Simulation summary

compound, case, theory, remark, result
CH3NH* → CH2NH* + H* on Ru(0001), -, r2SCAN+rVV10//rev-vdW-DF2, not checked against measurements, "surface reaction energy ΔE, each adsorbate in its own cell -0.28 eV"
α-cristobalite SiO2(101) with 4.9 single silanols per nm², "etch step (*O)2HfF2 + HF(g) + H2O(g) → (*O)HfF3 + *OH + H2O(g) (HF breaking the Hf-O back bond, with H2O as the proton's relay; once the site has reacted with 1 HF; Hf in place of the reacting Si atom; the site also has a dative bond to *OH), 1.63 nm² cell", RPBE//r2SCAN+rVV10, not checked against measurements; other bonds change too, reaction energy from separated reactants to separated products at the most favorable site found -0.47 eV
"OH- and NH-terminated β-Si3N4(0001) (6.0 OH/nm², 6.0 NH/nm²)", "reaction O-H* + HfCl4 → O-HfCl3* + HCl, surface cell area 1.50 nm²", rev-vdW-DF2//r2SCAN+rVV10, not checked against measurements; the slab has a lower form, "ΔE_rxn (separated reactants → adsorbed products) 0.08 eV; ΔE_rxn (separated reactants → separated products) 0.43 eV; ΔE_rxn (separated reactants → separated products, surface annealed) -0.03 eV; by-product desorption energy 0.35 eV"
Cl/Si(001)-(2×1) with ε∥ = −1.5%, "reaction Ge (second layer) + Si (top layer) → Ge (top layer) + Si (second layer) (direct exchange between the top two layers; the two bonded atoms swap places directly, with no adatom or vacancy to help), 2.29 nm² supercell", HSE06-D3(BJ)//r2SCAN+rVV10, not checked against measurements, reaction energy (ΔE_rxn) 0.33 eV